Calculated properties

1. Pb2Ag2SeTeF2 [P4mm]: PBE0 calculated smallest direct gap 2.690 eV
2. CdPt5P [P4/mmm]: RPA@r²SCAN formation energy -0.37 eV per atom
3. Ga3PO7 [R3m]: r²SCAN+D4 static dielectric constant 8.8
4. Mg2In2S2Se3 [P-3m1]: PET-OMat-S+D3(BJ) (machine-learned potential) volume 24.2 Å³ per atom
5. CsRbTeF6 [P3], +1% biaxial strain in the (0001) plane, other dimensions held: HSE06+BSE binding energy of the lowest direct exciton 2.183 eV, energy of the lowest bright exciton 4.093 eV, refractive index at 589 nm with excitons 1.677
6. Hf2Zr2CN3 [Pmmm]: OFR2 formation energy -1.79 eV per atom
7. Zn3InAlSe5S [R3]: DFT-PBEsol formation energy -0.68 eV per atom
8. TaRh [Pmma]: HISS density of states within about 0.2 eV of the Fermi level 0.577 states/eV per atom, mean Fermi velocity 5.550 10⁵ m/s